Crystal & Case & Method & Remark & Result \\
\hline
the gas-phase reaction Si(NHMe)4 → SiH(NHMe)3 + HN=CH2 & - & ωB97M(2)//PBE0-D3(BJ) & not checked against measurements & ΔH‡ (298 K), one step 331.9 kJ mol⁻¹ \\
oxidative addition IrCl(CO)2(g) + HCl(g) → IrHCl2(CO)2(g) & - & ωB97M-V//ωB97X-D3(BJ) & this method missed its lab check on activation energies & ΔH‡(298 K) relative to separated reactants on the singlet surface -27.4 kJ mol⁻¹ \\
the gas-phase reaction cyclo[CH2CH2CH2CH2CH2CH2CHCH] → cyclo[CH2CH2CH2CH2CHCHCHCH] + H2 & - & RPBE//PBE0-D3(BJ) & the same calculation in ωB97M-V missed its lab check on main-group barriers & enthalpy of activation at 298 K for a single step 230.4 kJ mol⁻¹ \\
gas-phase reaction Zr(CH3O)(MeCp)2(CH3) → Zr(HCHO)(MeCp)2 + CH4 & - & ωB97M(2)//PBE0-D3(BJ) & the same calculation in ωB97M-V missed its lab check on main-group barriers & enthalpy of activation at 298 K for a single step 138.8 kJ mol⁻¹ \\
gas-phase reaction SiMe3(nBu) → SiHMe3 + C4H8 & C4H8: 1-butene & CCSD(T)//PBE0-D3(BJ) & not checked against measurements & ΔH‡ (298 K), one step 362.2 kJ mol⁻¹ \\
gas-phase abstraction reaction of Al(CH$_{3}$)$_{3}$ with OH to give Al(CH$_{2}$)(CH$_{3}$)$_{2}$ and H$_{2}$O & - & r²SCAN-D4//ωB97X-D3(BJ) & the same calculation in ωB97M-V missed its lab check on activation energies; the saddle lies below the separated products & enthalpy barrier at 298 K with respect to the free reactants on the doublet potential energy surface -130.1 kJ mol⁻¹ \\
the gas-phase reaction cyclo[CH2CH2CH2CH2CHCH] → chd + H2 & chd: 1,3-cyclohexadiene & PBE0-D3(BJ) & the same calculation in ωB97M-V missed its lab check on main-group barriers & enthalpy of activation at 298 K for a single step 243.8 kJ mol⁻¹; Eyring activation entropy at 298 K and 1 bar (single step) -7 J/(mol K) \\
gas-phase formation of Al(SiCl$_{3}$)F$_{2}$ and HF from AlF$_{3}$ and SiHCl$_{3}$ by silylation & - & r²SCAN-D4//ωB97X-D3(BJ) & not checked against measurements; the saddle lies below the separated products & ΔH‡(298 K) relative to separated reactants on the singlet surface 151.2 kJ mol⁻¹ \\
the gas-phase reaction Sn(NEt2)4 + H2O → Sn(NEt2)3(OH) + HNEt2 & - & ωB97M-V//PBE0-D3(BJ) & not checked against measurements; the barrier from the reactants' complex may be much higher & ΔH^‡ at 298 K for one step, referenced to isolated reactants 4.4 kJ mol⁻¹; one-step Gibbs activation energy at 298 K and 1 bar with respect to the free reactants 53 kJ mol⁻¹; one-step Gibbs activation energy at 500 K and 1 bar with respect to the free reactants 86 kJ mol⁻¹; one-step Gibbs activation energy at 700 K and 1 bar with respect to the free reactants 119 kJ mol⁻¹ \\
gas-phase reaction Ti(NHEt)(NMe2)3 → Ti(NH2)(NMe2)3 + C2H4 & - & ωB97M-V//PBE0-D3(BJ) & not checked against measurements & ΔH‡ (298 K), one step 272.1 kJ mol⁻¹; ΔG^‡ for one step at 298 K, 1 bar 275 kJ mol⁻¹; ΔG^‡ for one step at 500 K, 1 bar 276 kJ mol⁻¹; ΔG^‡ for one step at 700 K, 1 bar 276 kJ mol⁻¹ \\
gas-phase reaction W(OMe)6 → WH(OMe)5 + HCHO & - & r²SCAN-D4//PBE0-D3(BJ) & not checked against measurements & ΔH‡ (298 K), one step 227.9 kJ mol⁻¹ \\
gas-phase reaction Sb(NMe2)3 → SbH(NMe2)2 + MeN=CH2 & - & CCSD(T)//PBE0-D3(BJ) & not checked against measurements & ΔH‡ (298 K), one step 236.1 kJ mol⁻¹ \\